Calculated properties

Q: What does r²SCAN+rVV10 give for orthorhombic C2H6N4O4PRb (Fdd2, No. 43) (at a temperature of 300 K)?
A: The percentage of the inverse lifetime of heat-carrying phonons due to four-phonon collisions is 10 and the percentage of lattice thermal conductivity from wave-like tunnelling is 31.